Simulation summary

Crystal; Symmetry; System; Theory; Result; observed
LiBSe2; I-42d; -; LDA; "absorption edge at α = 10 μm⁻¹ 3.707 eV; 589 nm reflectivity 23.21 %; n at 589 nm 2.859; k (589 nm) 0.000; n at 193 nm 2.277; k (193 nm) 2.305"; -
Lu2Se3; R-3m, No. 166; -; rev-vdW-DF2; "absorption edge at α = 10 μm⁻¹ 2.447 eV; 589 nm reflectivity 29.85 %; n at 589 nm 3.407; k (589 nm) 0.065; n at 193 nm 1.639; k (193 nm) 1.908"; -
SiCl4; I-43m, No. 217; pressurized to 1 GPa; HSE06+D3; "absorption edge at α = 10 μm⁻¹ 7.882 eV; 589 nm reflectivity 5.483 %; n at 589 nm 1.611; k (589 nm) 0.000; n at 193 nm 1.827; k (193 nm) 0.000"; -
Mg4SnSiO8; P3m1; -; r²SCAN; "absorption edge at α = 10 μm⁻¹ 4.523 eV; 589 nm reflectivity 7.856 %; n at 589 nm 1.779; k (589 nm) 0.000; n at 193 nm 1.715; k (193 nm) 0.174"; -
Mg2SiO4; P-3m1, No. 164; under uniaxial strain of -2.25% in the [1-100] direction; LAK; "absorption edge at α = 10 μm⁻¹ 7.113 eV; 589 nm reflectivity 5.680 %; n at 589 nm 1.626; k (589 nm) 0.000; n at 193 nm 1.858; k (193 nm) 0.061"; unstrained Mg2SiO4 (olivine): refractive index 1.651 (at 589 nm, mean index)
SnO; Pca2_1, No. 29; +3% strain along [100], no Poisson relaxation; DSH; "absorption edge at α = 10 μm⁻¹ 3.658 eV; 589 nm reflectivity 18.82 %; n at 589 nm 2.533; k (589 nm) 0.000; n at 193 nm 1.705; k (193 nm) 1.361"; unstrained SnO (P4/nmm): refractive index 2.78 (at 589 nm)
WMoIn2N6; R3, No. 146; -; r2SCAN+rVV10; "absorption edge at α = 10 μm⁻¹ 2.187 eV; 589 nm reflectivity 39.62 %; n at 589 nm 4.382; k (589 nm) 0.253; n at 193 nm 2.141; k (193 nm) 1.630"; -
HfGeO4; Cmmm, No. 65; under biaxial strain of -3.6% in the (100) plane; PBEsol; "absorption edge at α = 10 μm⁻¹ 4.932 eV; 589 nm reflectivity 14.16 %; n at 589 nm 2.206; k (589 nm) 0.005; k (193 nm) 0.855"; -